With TASK, we obtain for As substituting for Sb (site 1 of 3) in Al2PSb (Cm) (11.1% As) a calculated widest gap near the Fermi level of 1.609 eV and a calculated gap between filled and empty levels of 1.609 eV.

With r²SCAN, we obtain for the (101) surface of tetragonal Ag4Cu (P4/mmm) (8.4 Å film) a density of states within about 0.2 eV of the Fermi level of 0.310 states/eV per atom.

With r2SCAN+rVV10, we obtain for the (001) surface of MgZrRh (Pnma) (12.2 Å film) a density of states within about 0.2 eV of the Fermi level of 0.673 states/eV per atom.

With PBEsol+DMFT, we obtain for a neutral B vacancy (10-fold site) in Mn5B3 (Fmmm) (32-atom cell) a largest lasting moment of a d shell in the paramagnet of 1.344 μB and a largest instantaneous moment of a d shell of 2.364 μB.

Calculations on orthorhombic Ir13AuRh2 (Pmma) (middle pair) with r²SCAN yield a shortest distance between the two Au atoms of 3.846 Å.

Calculations on trigonal Fr4K2I3Cl3 (P-3m1) with r²SCAN yield a hole mass (harmonic mean over directions) of 2.695 m_e, a shear modulus (Hill average) of 5.35 GPa, a Young's modulus (Hill average) of 14.00 GPa, an elastic constant C11 of 17.88 GPa, an elastic constant C12 of 7.50 GPa and an elastic constant C13 of 10.54 GPa.

Calculations on a substitutional nitrogen impurity at the oxygen site (site 2 of 3) in monoclinic RbSO2H (C2/m) (1 in 16) with r²SCAN yield a net spin moment of the cell of 1 μB and a largest spin moment on one atom of 0.461 μB.

With r²SCAN, we obtain for a substitutional phosphorus impurity at the oxygen site (site 2 of 2) in rhombohedral La3BiO6 (R-3) (1 in 24) a net spin moment of the cell of 1 μB and a largest spin moment on one atom of 0.540 μB.

Calculations on the (11-20) surface of RuO3 (P6322) (9.4 Å film) with GGA-PBEsol yield a density of states within about 0.2 eV of the Fermi level of 0.497 states/eV per atom.

Calculations on the (100) surface of ZrPS (P4/nmm) (3.6 Å film) with r²SCAN yield a density of states within about 0.2 eV of the Fermi level of 0.882 states/eV per atom.

With TM, we obtain for the (100) surface of tetragonal TaVMo (P4/nmm) (7.8 Å film) a calculated band gap of 0.00 eV.

Calculations on a neutral germanium antisite on the aluminum site in trigonal Hf3PtAl3Ge2 (P31m) (27-atom cell) with GGA-PBEsol yield a density of states within about 0.4 eV of the Fermi level of 0.563 states/eV per atom.

Calculations on In2PAs (Pca21) with r²SCAN yield a lattice constant a of 7.347 Å, a lattice constant b of 7.355 Å, a lattice constant c of 7.339 Å, a density of 5.619 g/cm³, a mean distance to the nearest neighbour of 2.572 Å and a shortest distance between two atoms of 2.538 Å.

Calculations on the (10-10) surface of hexagonal IrAl6Si2 (P-62m) (17.3 Å film) with LDA yield a density of states within about 0.2 eV of the Fermi level of 0.230 states/eV per atom.

With PET-OMat-S (machine-learned potential), we obtain for hexagonal MnWIr6 (P-6m2) (remark: not the ground state) a bulk modulus of 284 GPa.

With HSE, we obtain for a (110) thin film of Bi3SbS6 (about 8 Å thick (on the ordered crystal's own axes), with Te for the outermost S) an ionization energy of 5.32 eV.

With r²SCAN, we obtain for a substitutional gold impurity at the cobalt site in L12 VCo3 (1 in 24) a lattice constant a of 3.502 Å, a mean distance from the doped site to its 12 nearest neighbours of 2.553 Å and a change in volume per atom of 2.285 %.

With SCAN, we obtain for the neutral tin self-interstitial in trigonal Mg4SnSiO8 (P3m1) (42-atom cell, from the pure elements) (remark: doubtful: it includes the strain energy of another functional's geometry) a formation energy of 3.19 eV.

Calculations on a substitutional iron impurity at the zinc site in cubic trizinc dinitride (1 in 24) with r²SCAN yield a lattice constant a of 9.717 Å, a mean distance from the doped site to its 4 nearest neighbours of 2.113 Å and a change in volume per atom of 0.040 %.

With r²SCAN, we obtain for trigonal Ba2SrCd6N6 (P-31m) a density of 7.055 g/cm³, a mean distance to the nearest neighbour of 2.433 Å, a lattice constant a of 6.702 Å, a lattice constant c of 6.781 Å, a mean distance from Sr to its 6 nearest neighbours of 2.811 Å and a mean distance from Ba to its 6 nearest neighbours of 2.843 Å.

Calculations on the (100) surface of tetragonal Pt4Pd3Sb (I4/mmm) (4.0 Å film) with GGA-PBEsol yield a density of states within about 0.2 eV of the Fermi level of 1.374 states/eV per atom.

Calculations on NaMgLaTeO6 (P21/m) with r²SCAN yield a median energy of the optical transitions of 9.915 eV.

With GGA-PBEsol, we obtain for the (311) surface of cubic Pd3In (Pm-3m) (3.6 Å film) a work function of 4.72 eV.

Calculations on a substitutional hafnium impurity at the zirconium site (4-fold site) in orthorhombic ordered Zr0.75Ti0.25O2 (Fmm2) (1 in 6) with HSE yield a calculated widest gap near the Fermi level of 5.054 eV and a calculated gap between filled and empty levels of 5.054 eV.

With SevenNet-l3i5 (machine-learned potential), we obtain for hexagonal Sc3Pt2Ag3 (P-62m) a shear modulus (Hill average) of 32.43 GPa, a Young's modulus (Hill average) of 88.16 GPa, an elastic constant C11 of 160.9 GPa, an elastic constant C12 of 90.51 GPa, an elastic constant C13 of 79.33 GPa and an elastic constant C33 of 130.0 GPa.

Calculations on a substitutional nickel impurity at the platinum site (site 3 of 4) in tetragonal Pt9AlSn2 (P4/mmm) (1 in 36) with r²SCAN yield a density of states within about 0.4 eV of the Fermi level of 0.409 states/eV per atom.

Calculations on a substitutional lead impurity at the magnesium site in rhombohedral MgY3O (R-3m) (1 in 7) with GGA-PBEsol yield a density of states within about 0.4 eV of the Fermi level of 0.634 states/eV per atom.

Calculations on the (100) surface of V3C (Pmmn) (6.2 Å film) with r2SCAN+D3(BJ) yield a work function of 4.50 eV.

Calculations on the neutral indium vacancy (site 4 of 5) in trigonal In5Ga3Se5S3 (P3m1) (48-atom cell) with vdW-DF2 (remark: doubtful: the moment doesn't fit the electron count, so bands are partly filled on this k-mesh) yield a calculated gap between filled and empty levels of 0.000 eV.

With HSE03, we obtain for tetragonal U2Co2In (P4/mbm) a calculated band gap of 0.00 eV.

With rSCAN, we obtain for MgZrO3 (Pnma) a hole mass (harmonic mean over directions) of 0.903 m_e.

Calculations on the (001) surface of monoclinic aluminium niobate (AlNbO4) (P2/c) (12.2 Å film) with LDA yield an electron affinity of 4.23 eV.